Task: estimate the r²SCAN result for trigonal HfPd2Pt6 in P-31m.
Answer: bulk modulus B0 240 GPa